First-principles data

Calculations on Ca9Mo2O9 (I4/mmm) with r2SCAN yield a largest atomic moment of 0.59 μB, a magnetisation of 0.00 T and a lead of parallel spins over the best other order of -19.1 meV per magnetic atom.

With r2SCAN, we obtain for LiB6C (Amm2) an electronic permittivity by r2SCAN of 7.11.

With r2SCAN+U+rVV10, we obtain for CuCo3Si4O10Cl3 (Cm) (remark: the magnetic order is undecided) a magnetic moment of 0.4 μB per atom.

Calculations on tetragonal FeCr12Si26 (#87) with r2SCAN yield a density of 5.17 g/cm³, an energy above competing phases of 24 meV/atom, a cohesive energy of 4.55 eV/atom and a states at Fermi level of 0.15 per eV per atom.

Calculations on triclinic In8Zn4Se15S (#1) with r2SCAN yield a density of 5.21 g/cm³, an energy above competing phases of 2 meV/atom and a cohesive energy of 3.12 eV/atom.

Calculations on the (0001) surface of MgMnTeO6 (P312) with r2SCAN+U yield an ionization energy of 8.6 eV.

Calculations on tetragonal Zr5YN8 (#82) with r2SCAN yield a shear modulus of 84 GPa and a Young's modulus of 220 GPa.

With r2SCAN, we obtain for tetragonal Nb6Ba5O18 (#123) a magnetic moment of 0.0 μB per atom.